## Mg5VO6 (space group C2/m)
DFT (r2SCAN) results
magnetic moment: 0.00 μB/atom

## 1T-TiSe2 (space group P-3m1)
r²SCAN+rVV10 results
shear modulus: 25 GPa
Young's modulus: 61 GPa

## Mn2VS4 (space group Cm)
r²SCAN+rVV10 results
remark: the magnetic order is undecided
magnetic moment: 0.00 μB/atom

## BaSrTiF6 (space group Aea2)
r²SCAN+U results
density: 4.24 g/cm³
energy above competing phases: 94 meV/atom